formula & case & functional & remark & result \\
\hline
Si(110) with adsorbed H covering the rest of the surface & band of the symmetric Si-Cl stretch of Cl bonded to Si (mixed with the Si-Si stretch of Si bonded to three Cl and Si; one mode per cell) at the reacting site after the step SiHCl3(g) → SiCl3* + H* (at two bonded surface atoms (bare Si and bare Si)), simulation cell of 1.3 nm² & rev-vdW-DF2 & the product may have lower forms & mean bond distance of the stretching bonds 2.070 Å \\
amorphous SiO2 with 4.1 OH/nm² & band of the symmetric Si-Cl stretch of Cl bonded to Si (mixed with the motion of the slab's own bonds; skeletal bend at Si bonded to three Cl and O; one mode per cell) at the reacting site before the step O-H* + O-SiCl3* → (O)2SiCl2* + HCl (earlier: SiCl4 binds at O-H and loses Cl as HCl), simulation cell of 1.5 nm² & r2SCAN+rVV10 & one small patch, and a learned potential made the glass & mean bond distance of the stretching bonds 2.022 Å; Cartesian interatomic force constant along the bond 16.2 eV/Å² \\